crystal	symmetry	method	result	observed
CuTaTi	P4/nmm	r2SCAN	volumetric mass density 10.46 g/cm³; ⟨dNN⟩ 2.687 Å; unit cell dimension a 3.203 Å; c 9.048 Å; avg. NN distance at the Ta site (14 neighbors) 2.976 Å	-
hydrogen (H)	P6₃/mmc	HSE06+D3	volumetric mass density 0.157 g/cm³; ⟨dNN⟩ 0.744 Å; shortest bond length from H to its first coordination sphere 0.744 Å; longest H–X distance (X = first-shell neighbor) 0.744 Å	H2 (solid, P63/mmc): density 89.024 kg/m³ (1 K, para-hydrogen)